Calculated properties

crystal	symmetry	case	functional	result
PtVO<sub>4</sub>	Cmmm	temperature: 300	DFT-HSE06	four-phonon scattering fraction for heat-carrying phonons at 300 K (BTE, HSE06) 4.5 %; Λ at κ<sub>cum</sub>/κ<sub>L</sub> = 0.5 (HSE06 phonon BTE, 300 K) 86.9 nm
LiNiVO<sub>4</sub>	P4<sub>1</sub>22	temperature: 300	DFT-HSE06	four-phonon scattering fraction for heat-carrying phonons at 300 K (BTE, HSE06) 6.1 %; Λ at κ<sub>cum</sub>/κ<sub>L</sub> = 0.5 (HSE06 phonon BTE, 300 K) 18.8 nm
Sr<sub>3</sub>Nb<sub>4</sub>O<sub>12</sub>	Im-3	temperature: 300	DFT-HSE06	four-phonon scattering fraction for heat-carrying phonons at 300 K (BTE, HSE06) 13.7 %
α-MnB<sub>2</sub>O<sub>4</sub>	-	temperature: 300	DFT-HSE06	four-phonon scattering fraction for heat-carrying phonons at 300 K (BTE, HSE06) 13.0 %; Λ at κ<sub>cum</sub>/κ<sub>L</sub> = 0.5 (HSE06 phonon BTE, 300 K) 4.0 nm
Sr<sub>2</sub>MnSbO<sub>6</sub>	I4/m	temperature: 300	DFT-HSE06	four-phonon scattering fraction for heat-carrying phonons at 300 K (BTE, HSE06) 12.8 %; Λ at κ<sub>cum</sub>/κ<sub>L</sub> = 0.5 (HSE06 phonon BTE, 300 K) 13.0 nm
EuB2S4	P21/c	temperature: 300	DFT-HSE06	four-phonon scattering fraction for heat-carrying phonons at 300 K (BTE, HSE06) 9.0 %; Λ at κ<sub>cum</sub>/κ<sub>L</sub> = 0.5 (HSE06 phonon BTE, 300 K) 15.5 nm
GdAgTe<sub>2</sub>	P-42<sub>1</sub>m	temperature: 300	DFT-HSE06	four-phonon scattering fraction for heat-carrying phonons at 300 K (BTE, HSE06) 11.1 %; Λ at κ<sub>cum</sub>/κ<sub>L</sub> = 0.5 (HSE06 phonon BTE, 300 K) 19.3 nm
Cr2TeO6	P42/mnm	temperature: 300	DFT-HSE06	four-phonon scattering fraction for heat-carrying phonons at 300 K (BTE, HSE06) 2.0 %; Λ at κ<sub>cum</sub>/κ<sub>L</sub> = 0.5 (HSE06 phonon BTE, 300 K) 133.6 nm
Ca4Al6O13	I-43m	-	DFT-HSE06	four-phonon scattering fraction for heat-carrying phonons at 300 K (BTE, HSE06) 6.6 %
Ti2VO4	Cmmm	temperature: 300	DFT-HSE06	four-phonon scattering fraction for heat-carrying phonons at 300 K (BTE, HSE06) 5.0 %; Λ at κ<sub>cum</sub>/κ<sub>L</sub> = 0.5 (HSE06 phonon BTE, 300 K) 54.0 nm
Ag<sub>2</sub>HgGeTe<sub>3</sub>Se	Cm	temperature: 300	DFT-HSE06	four-phonon scattering fraction for heat-carrying phonons at 300 K (BTE, HSE06) 33.3 %; Λ at κ<sub>cum</sub>/κ<sub>L</sub> = 0.5 (HSE06 phonon BTE, 300 K) 27.7 nm
MnV<sub>2</sub>O<sub>5</sub>	Cmcm	temperature: 300	DFT-HSE06	four-phonon scattering fraction for heat-carrying phonons at 300 K (BTE, HSE06) 21.5 %; Λ at κ<sub>cum</sub>/κ<sub>L</sub> = 0.5 (HSE06 phonon BTE, 300 K) 17.5 nm
BiSb	R3m	temperature: 300	HSE06+D3	four-phonon scattering fraction for heat-carrying phonons at 300 K (BTE, HSE06) 22.8 %; Λ at κ<sub>cum</sub>/κ<sub>L</sub> = 0.5 (HSE06 phonon BTE, 300 K) 37.9 nm
CrSbO4	Cmmm	temperature: 300	DFT-HSE06	four-phonon scattering fraction for heat-carrying phonons at 300 K (BTE, HSE06) 2.9 %; Λ at κ<sub>cum</sub>/κ<sub>L</sub> = 0.5 (HSE06 phonon BTE, 300 K) 96.6 nm